Within PET-MAD-S 1.6+D3(BJ) (machine-learned potential), CsNaLi4AsP (space group Pmm2) is found to have a lowest Γ-point phonon frequency excluding acoustic modes (imaginary reported as negative) of 53.94 cm⁻¹.
Within PET-MAD-S 1.6 (machine-learned potential), Cs2TeI4 (space group I4/mmm) is found to have a lowest Γ-point phonon frequency excluding acoustic modes (imaginary reported as negative) of 10.30 cm⁻¹.
GaAlP2 (space group R-3m) (+3% biaxial strain in the (0001) plane) was studied in SOGGA, where its lowest Γ-point phonon frequency excluding acoustic modes (imaginary reported as negative) equals 55.25 cm⁻¹.
CoFe8 (space group I4/mmm) was studied in PET-OMat-S (machine-learned potential), where its lowest Γ-point phonon frequency excluding acoustic modes (imaginary reported as negative) equals 181.2 cm⁻¹.
MnPd2Pt (space group P4/mmm) was studied in MACE-MPA-0 (machine-learned potential), where its lowest Γ-point phonon frequency excluding acoustic modes (imaginary reported as negative) equals 111.3 cm⁻¹.
Within PET-MAD-S 1.6 (machine-learned potential), RbAgInF6 (space group C2) is found to have a lowest Γ-point phonon frequency excluding acoustic modes (imaginary reported as negative) of 56.20 cm⁻¹.
LiSiNO (space group Pmmn) (on the lattice of LiTiNO) was studied in GGA-PBEsol (remark: doubtful: two programs disagree under PBEsol), where its lowest Γ-point phonon frequency excluding acoustic modes (imaginary reported as negative) equals -71.35 cm⁻¹.
HgHfCl6 (space group R-3) (+4.5% uniaxial strain along [0001], other dimensions held) was studied in r²SCAN, where its lowest Γ-point phonon frequency excluding acoustic modes (imaginary reported as negative) equals 43.24 cm⁻¹, its direction-averaged optical dielectric constant equals 4.019, its long-wavelength index of refraction (isotropic average) equals 2.005 and its birefringence n_∥ − n_⊥ relative to the optic axis equals 0.086.
Within GGA-PBEsol, Mg3Hg3Se5Te (space group P3m1) (on the lattice of Cd3Hg3Se5Te) is found to have a lowest Γ-point phonon frequency excluding acoustic modes (imaginary reported as negative) of 16.39 cm⁻¹.
Cd2ZrO4 (space group Imma) (on the lattice of Mg2ZrO4) was studied in GGA-PBEsol, where its lowest Γ-point phonon frequency excluding acoustic modes (imaginary reported as negative) equals -73.67 cm⁻¹, its direction-averaged optical dielectric constant equals 4.806 and its long-wavelength index of refraction (isotropic average) equals 2.192.
Experimentally, Ca2P2O7 (phase not stated) has a refractive index of 1.585 (at 589 nm). Within GGA-PBEsol, Ca2P2O7 (space group C2/m) is found to have a lowest Γ-point phonon frequency excluding acoustic modes (imaginary reported as negative) of 94.88 cm⁻¹, a direction-averaged optical dielectric constant of 2.803 and a long-wavelength index of refraction (isotropic average) of 1.674.
Within LDA, Ca3GeO5 (space group P-43m) is found to have a lowest Γ-point phonon frequency excluding acoustic modes (imaginary reported as negative) of 152.8 cm⁻¹, a direction-averaged optical dielectric constant of 3.682, a long-wavelength index of refraction (isotropic average) of 1.919 and a birefringence n_∥ − n_⊥ relative to the optic axis of 0.000.